Calculated properties

Crystal & Symmetry & Theory & Cell volume per atom [Å3/atom] \\
\hline
Ti2O3F2·4H2O & C2/m & r²SCAN+rVV10 & 9.5 \\
Na$_2$KB$_3$O$_6$ & P2$_1$/c, #14 & r2SCAN & 12.1 \\
Pd$_3$Lu$_2$Sr & P4/mmm, #123 & r2SCAN & 21.8 \\
BiCa$_3$H$_4$ & P4/mmm, #123 & r2SCAN & 17.2 \\
Os$_2$NaO$_5$Cl$_2$ & I4/mmm, #139 & r2SCAN & 15.7 \\
MgZrO$_3$ (magnesium zirconate) & R3c, #161 & r²SCAN+rVV10 & 11.4 \\
H$_4$F$_7$N & P1, #1 & optB86b-vdW & 11.7 \\
Li$_2$Se$_2$O$_5$ & C2, #5 & r2SCAN & 15.0 \\
PdLiSi & F$\bar{4}$3m, #216 & r2SCAN & 15.5 \\
GaSI & Pca2$_1$, #29 & HSE06+D3 & 29.1 \\
ZrCoH$_3$ (zirconium cobalt hydride) & Cmcm, #63 & r2SCAN & 8.0 \\
Al$_5$NiZr & P4/mmm, #123 & PBEsol & 16.0 \\
Rb2LiCrF6 & Fm-3m & r²SCAN+U & 13.6 \\
TaRb$_3$O$_4$ & Pnma, #62 & r2SCAN & 22.2 \\
NaK$_2$Cl$_3$ & Cmmm, #65 & r2SCAN & 28.6 \\
AlGa$_6$ & R$\bar{3}$m, #166 & r²SCAN+rVV10 & 17.2 \\